Simulation summary

* gallium arsenide, interstitial Fe, charge +1, spin 3/2, about C3v symmetry, nucleus: As with 4 Ga at 2.47 to 2.53 Å and 1 Fe at 2.78 Å, 2.78 Å from the atom with the most spin, mean of 3 alike: HSE06 (remark: the isotropic part lacks core polarization; in a test radical the isotropic part was over 25% off the all-electron value) ⁷⁵As isotropic hyperfine coupling constant a_iso 29.1 MHz, ⁷⁵As anisotropic hyperfine constant b (A∥ = a + 2b) 1.74 MHz